According to r2SCAN+SOC, electrons in TbH3 in P-3c1 (remark: The undoped crystal's own electrons and holes change the coefficient by 10 μV/K or more up to 10¹⁹ per cm³ at 300 K, up to 10¹⁹ at 600 K and up to 10²⁰ at 900 K, and the second set's often at heavier doping and lower temperature too. Those values, of which some even have their sign reversed, hang on the gap, and on giving electrons and holes the same relaxation time. r2SCAN can close a real gap. In the DFT code and without spin-orbit coupling, HSE06 gives these bands a gap of 0.27 eV) has a Seebeck coefficient at 600 K (doping 1e+18 per cm³) of 10 μV/K, a Seebeck coefficient at 600 K (doping 1e+19 per cm³) of -43 μV/K and a Seebeck coefficient at 600 K (doping 1e+20 per cm³) of -107 μV/K. At the r2SCAN+SOC level, electron carriers in cadmoselite (cadmium selenide) shows a Seebeck coefficient at 600 K (doping 1e+18 per cm³) of -298 μV/K and a Seebeck coefficient at 600 K (doping 1e+19 per cm³) of -128 μV/K. According to HSE06+SOC, electron carriers in ZrHf2N4 in #63 has a Seebeck coefficient at 600 K (doping 1e+18 per cm³) of -535 μV/K, a Seebeck coefficient at 600 K (doping 1e+19 per cm³) of -343 μV/K, a Seebeck coefficient at 600 K (doping 1e+20 per cm³) of -157 μV/K and a Seebeck coefficient at 600 K (doping 1e+21 per cm³) of -39 μV/K. According to r2SCAN+SOC, electrons in HfNb3O6 in R-3 (remark: The undoped crystal's own electrons and holes change the coefficient by 10 μV/K or more up to 10¹⁸ per cm³ at 900 K, and the second set's often at heavier doping and lower temperature too. Those values hang on the gap, and on giving electrons and holes the same relaxation time. r2SCAN usually makes a gap too narrow. HSE06 gives these bands a gap of 2.00 eV; The electrons are so heavy that they may hop rather than move in bands, which the calculation assumes) has a Seebeck coefficient at 600 K (doping 1e+18 per cm³) of -768 μV/K, a Seebeck coefficient at 600 K (doping 1e+19 per cm³) of -569 μV/K, a Seebeck coefficient at 600 K (doping 1e+20 per cm³) of -370 μV/K and a Seebeck coefficient at 600 K (doping 1e+21 per cm³) of -163 μV/K. According to r2SCAN+SOC, holes in GeSbTe3 in #148 (remark: The undoped crystal's own electrons and holes change the coefficient by 10 μV/K or more up to 10¹⁸ per cm³ at 300 K, up to 10¹⁹ at 600 K and up to 10²⁰ at 900 K, and the second set's often at heavier doping and lower temperature too. Those values, of which some even have their sign reversed, hang on the gap, and on giving electrons and holes the same relaxation time. r2SCAN usually makes a gap too narrow. HSE06 gives these bands a gap of 0.34 eV) has a Seebeck coefficient at 600 K (doping 1e+18 per cm³) of -11 μV/K, a Seebeck coefficient at 600 K (doping 1e+19 per cm³) of 328 μV/K, a Seebeck coefficient at 600 K (doping 1e+20 per cm³) of 204 μV/K and a Seebeck coefficient at 600 K (doping 1e+21 per cm³) of 56 μV/K. At the HSE06+SOC level, holes in TiBa2S4 in #11 shows a Seebeck coefficient at 600 K (doping 1e+18 per cm³) of 706 μV/K, a Seebeck coefficient at 600 K (doping 1e+19 per cm³) of 507 μV/K, a Seebeck coefficient at 600 K (doping 1e+20 per cm³) of 309 μV/K and a Seebeck coefficient at 600 K (doping 1e+21 per cm³) of 114 μV/K. At the HSE06+SOC level, electron carriers in Bi3SbTe6 in #166 shows a Seebeck coefficient at 600 K (doping 1e+18 per cm³) of 14 μV/K, a Seebeck coefficient at 600 K (doping 1e+19 per cm³) of -74 μV/K and a Seebeck coefficient at 600 K (doping 1e+20 per cm³) of -88 μV/K. According to r2SCAN+SOC, electron carriers in Bi2TbLi3 in #164 (remark: The undoped crystal's own electrons and holes change the coefficient by 10 μV/K or more up to 10²¹ per cm³ at 300 K, up to 10²¹ at 600 K and up to 10²¹ at 900 K, and the second set's often at heavier doping and lower temperature too. Those values hang on the overlap, and on giving electrons and holes the same relaxation time. r2SCAN can close a real gap. In the DFT code and without spin-orbit coupling, HSE06 gives these bands a gap of 0.02 eV) has a Seebeck coefficient at 600 K (doping 1e+18 per cm³) of -24 μV/K, a Seebeck coefficient at 600 K (doping 1e+19 per cm³) of -26 μV/K, a Seebeck coefficient at 600 K (doping 1e+20 per cm³) of -37 μV/K and a Seebeck coefficient at 600 K (doping 1e+21 per cm³) of -67 μV/K. According to HSE06+SOC, holes in Cd2SnSiAs4 in I-4 has a Seebeck coefficient at 600 K (doping 1e+18 per cm³) of 580 μV/K, a Seebeck coefficient at 600 K (doping 1e+19 per cm³) of 385 μV/K, a Seebeck coefficient at 600 K (doping 1e+20 per cm³) of 209 μV/K and a Seebeck coefficient at 600 K (doping 1e+21 per cm³) of 85 μV/K. At the HSE06 level, holes in NdSeF in #129 shows a Seebeck coefficient at 600 K (doping 1e+18 per cm³) of 628 μV/K, a Seebeck coefficient at 600 K (doping 1e+19 per cm³) of 430 μV/K, a Seebeck coefficient at 600 K (doping 1e+20 per cm³) of 234 μV/K and a Seebeck coefficient at 600 K (doping 1e+21 per cm³) of 66 μV/K. According to HSE06+SOC, holes in Ti5Na4O12 in #12 has a Seebeck coefficient at 600 K (doping 1e+18 per cm³) of 781 μV/K, a Seebeck coefficient at 600 K (doping 1e+19 per cm³) of 583 μV/K, a Seebeck coefficient at 600 K (doping 1e+20 per cm³) of 385 μV/K and a Seebeck coefficient at 600 K (doping 1e+21 per cm³) of 192 μV/K. According to HSE06+SOC, holes in MgB9N in R-3m has a Seebeck coefficient at 600 K (doping 1e+18 per cm³) of 654 μV/K, a Seebeck coefficient at 600 K (doping 1e+19 per cm³) of 456 μV/K, a Seebeck coefficient at 600 K (doping 1e+20 per cm³) of 266 μV/K and a Seebeck coefficient at 600 K (doping 1e+21 per cm³) of 106 μV/K. At the r2SCAN+SOC level, electron carriers in Mg2BaSe3 in #71 shows a Seebeck coefficient at 600 K (doping 1e+18 per cm³) of -478 μV/K, a Seebeck coefficient at 600 K (doping 1e+19 per cm³) of -284 μV/K and a Seebeck coefficient at 600 K (doping 1e+20 per cm³) of -114 μV/K. At the r2SCAN+SOC level, holes in AlMnSi in #62 (remark: The undoped crystal's own electrons and holes change the coefficient by 10 μV/K or more up to 10¹⁸ per cm³ at 600 K and up to 10¹⁹ at 900 K, and the second set's often at heavier doping and lower temperature too. Those values, of which some even have their sign reversed, hang on the gap, and on giving electrons and holes the same relaxation time) shows a Seebeck coefficient at 600 K (doping 1e+18 per cm³) of 653 μV/K, a Seebeck coefficient at 600 K (doping 1e+19 per cm³) of 510 μV/K, a Seebeck coefficient at 600 K (doping 1e+20 per cm³) of 314 μV/K and a Seebeck coefficient at 600 K (doping 1e+21 per cm³) of 135 μV/K. According to HSE06+SOC, holes in Bi2Ba2O5 in #14 has a Seebeck coefficient at 600 K (doping 1e+18 per cm³) of 698 μV/K, a Seebeck coefficient at 600 K (doping 1e+19 per cm³) of 500 μV/K, a Seebeck coefficient at 600 K (doping 1e+20 per cm³) of 306 μV/K and a Seebeck coefficient at 600 K (doping 1e+21 per cm³) of 134 μV/K. According to HSE06+SOC, holes in SnZrO4 in #88 has a Seebeck coefficient at 600 K (doping 1e+18 per cm³) of 850 μV/K, a Seebeck coefficient at 600 K (doping 1e+20 per cm³) of 455 μV/K and a Seebeck coefficient at 600 K (doping 1e+21 per cm³) of 268 μV/K. At the r2SCAN+SOC level, electron carriers in LaSb5O12 in #166 shows a Seebeck coefficient at 600 K (doping 1e+18 per cm³) of -734 μV/K, a Seebeck coefficient at 600 K (doping 1e+19 per cm³) of -536 μV/K, a Seebeck coefficient at 600 K (doping 1e+20 per cm³) of -338 μV/K and a Seebeck coefficient at 600 K (doping 1e+21 per cm³) of -140 μV/K. According to r2SCAN+SOC, electron carriers in ordered Sr0.5Ca0.5As in #189 (remark: The undoped crystal's own electrons and holes change the coefficient by 10 μV/K or more up to 10¹⁸ per cm³ at 300 K, up to 10¹⁹ at 600 K and up to 10²⁰ at 900 K, and the second set's often at heavier doping and lower temperature too. Those values hang on the gap, and on giving electrons and holes the same relaxation time. r2SCAN usually makes a gap too narrow. HSE06 gives these bands a gap of 0.57 eV) has a Seebeck coefficient at 600 K (doping 1e+18 per cm³) of -244 μV/K, a Seebeck coefficient at 600 K (doping 1e+19 per cm³) of -352 μV/K, a Seebeck coefficient at 600 K (doping 1e+20 per cm³) of -255 μV/K and a Seebeck coefficient at 600 K (doping 1e+21 per cm³) of -64 μV/K. At the HSE06+SOC level, holes in CuRbC2 in #131 shows a Seebeck coefficient at 600 K (doping 1e+18 per cm³) of 817 μV/K, a Seebeck coefficient at 600 K (doping 1e+19 per cm³) of 618 μV/K, a Seebeck coefficient at 600 K (doping 1e+20 per cm³) of 420 μV/K and a Seebeck coefficient at 600 K (doping 1e+21 per cm³) of 222 μV/K. According to HSE06+SOC, electron carriers in tantalum dioxide (TaO2) in #88 has a Seebeck coefficient at 600 K (doping 1e+18 per cm³) of -615 μV/K, a Seebeck coefficient at 600 K (doping 1e+19 per cm³) of -418 μV/K, a Seebeck coefficient at 600 K (doping 1e+20 per cm³) of -234 μV/K and a Seebeck coefficient at 600 K (doping 1e+21 per cm³) of -95 μV/K. At the HSE06+SOC level, holes in Mg(NO3)2·2H2O in P21/c (remark: The holes are so heavy that they may hop rather than move in bands, which the calculation assumes) shows a Seebeck coefficient at 600 K (doping 1e+18 per cm³) of 850 μV/K, a Seebeck coefficient at 600 K (doping 1e+19 per cm³) of 651 μV/K, a Seebeck coefficient at 600 K (doping 1e+20 per cm³) of 453 μV/K and a Seebeck coefficient at 600 K (doping 1e+21 per cm³) of 254 μV/K. According to r2SCAN+SOC, electrons in Ca2Zn2As3 in C2/m (remark: The undoped crystal's own electrons and holes change the coefficient by 10 μV/K or more up to 10¹⁸ per cm³ at 600 K and up to 10¹⁹ at 900 K, and the second set's often at heavier doping and lower temperature too. Those values, of which some even have their sign reversed, hang on the gap, and on giving electrons and holes the same relaxation time. r2SCAN usually makes a gap too narrow. HSE06 gives these bands a gap of 0.80 eV) has a Seebeck coefficient at 600 K (doping 1e+18 per cm³) of -334 μV/K, a Seebeck coefficient at 600 K (doping 1e+19 per cm³) of -349 μV/K, a Seebeck coefficient at 600 K (doping 1e+20 per cm³) of -169 μV/K and a Seebeck coefficient at 600 K (doping 1e+21 per cm³) of -35 μV/K. According to r2SCAN+SOC, electron carriers in TeSe4 in #9 (remark: The undoped crystal's own electrons and holes change the coefficient by 10 μV/K or more up to 10¹⁸ per cm³ at 600 K and up to 10¹⁹ at 900 K, and the second set's often at heavier doping and lower temperature too. Those values, of which some even have their sign reversed, hang on the gap, and on giving electrons and holes the same relaxation time. r2SCAN usually makes a gap too narrow. HSE06 gives these bands a gap of 1.09 eV) has a Seebeck coefficient at 600 K (doping 1e+18 per cm³) of -565 μV/K, a Seebeck coefficient at 600 K (doping 1e+19 per cm³) of -487 μV/K, a Seebeck coefficient at 600 K (doping 1e+20 per cm³) of -292 μV/K and a Seebeck coefficient at 600 K (doping 1e+21 per cm³) of -109 μV/K. According to r2SCAN+SOC, holes in Cs2HgSe2 in Pbam has a Seebeck coefficient at 600 K (doping 1e+18 per cm³) of 755 μV/K, a Seebeck coefficient at 600 K (doping 1e+19 per cm³) of 556 μV/K, a Seebeck coefficient at 600 K (doping 1e+20 per cm³) of 359 μV/K and a Seebeck coefficient at 600 K (doping 1e+21 per cm³) of 168 μV/K. According to HSE06+SOC, electron carriers in ordered Cd0.5Zn0.5O in #31 has a Seebeck coefficient at 600 K (doping 1e+18 per cm³) of -378 μV/K, a Seebeck coefficient at 600 K (doping 1e+19 per cm³) of -191 μV/K and a Seebeck coefficient at 600 K (doping 1e+20 per cm³) of -63 μV/K. According to r2SCAN+SOC, holes in ordered SrTe0.5S0.5 in #166 has a Seebeck coefficient at 600 K (doping 1e+18 per cm³) of 521 μV/K, a Seebeck coefficient at 600 K (doping 1e+19 per cm³) of 326 μV/K, a Seebeck coefficient at 600 K (doping 1e+20 per cm³) of 156 μV/K and a Seebeck coefficient at 600 K (doping 1e+21 per cm³) of 66 μV/K. At the r2SCAN+SOC level, holes in InCuGeSe4 in #82 (remark: The undoped crystal's own electrons and holes change the coefficient by 10 μV/K or more up to 10¹⁸ per cm³ at 900 K, and the second set's often at heavier doping and lower temperature too. Those values hang on the gap, and on giving electrons and holes the same relaxation time. r2SCAN usually makes a gap too narrow. HSE06 gives these bands a gap of 1.64 eV) shows a Seebeck coefficient at 600 K (doping 1e+18 per cm³) of 680 μV/K, a Seebeck coefficient at 600 K (doping 1e+19 per cm³) of 484 μV/K, a Seebeck coefficient at 600 K (doping 1e+20 per cm³) of 299 μV/K and a Seebeck coefficient at 600 K (doping 1e+21 per cm³) of 148 μV/K. At the HSE06 level, electrons in beta-PrZnPO in R-3m shows a Seebeck coefficient at 600 K (doping 1e+18 per cm³) of -667 μV/K, a Seebeck coefficient at 600 K (doping 1e+19 per cm³) of -469 μV/K, a Seebeck coefficient at 600 K (doping 1e+20 per cm³) of -276 μV/K and a Seebeck coefficient at 600 K (doping 1e+21 per cm³) of -105 μV/K. At the HSE06+SOC level, holes in rutile platinum dioxide shows a Seebeck coefficient at 600 K (doping 1e+18 per cm³) of 614 μV/K, a Seebeck coefficient at 600 K (doping 1e+19 per cm³) of 423 μV/K, a Seebeck coefficient at 600 K (doping 1e+20 per cm³) of 234 μV/K and a Seebeck coefficient at 600 K (doping 1e+21 per cm³) of 117 μV/K. At the HSE06+SOC level, electron carriers in InAsTe3 in #11 shows a Seebeck coefficient at 600 K (doping 1e+18 per cm³) of -65 μV/K, a Seebeck coefficient at 600 K (doping 1e+19 per cm³) of -100 μV/K and a Seebeck coefficient at 600 K (doping 1e+20 per cm³) of -107 μV/K. At the r2SCAN+SOC level, electron carriers in NZP-type SrZr4P6O24 (remark: The electrons are so heavy that they may hop rather than move in bands, which the calculation assumes) shows a Seebeck coefficient at 600 K (doping 1e+18 per cm³) of -772 μV/K, a Seebeck coefficient at 600 K (doping 1e+19 per cm³) of -573 μV/K, a Seebeck coefficient at 600 K (doping 1e+20 per cm³) of -374 μV/K and a Seebeck coefficient at 600 K (doping 1e+21 per cm³) of -174 μV/K. At the r2SCAN+SOC level, electron carriers in 2H-molybdenum disulfide in #194 (remark: The undoped crystal's own electrons and holes change the coefficient by 10 μV/K or more up to 10¹⁸ per cm³ at 900 K, and the second set's often at heavier doping and lower temperature too. Those values hang on the gap, and on giving electrons and holes the same relaxation time. r2SCAN usually makes a gap too narrow. HSE06 gives these bands a gap of 1.42 eV) shows a Seebeck coefficient at 600 K (doping 1e+18 per cm³) of -724 μV/K, a Seebeck coefficient at 600 K (doping 1e+19 per cm³) of -526 μV/K, a Seebeck coefficient at 600 K (doping 1e+20 per cm³) of -329 μV/K and a Seebeck coefficient at 600 K (doping 1e+21 per cm³) of -147 μV/K.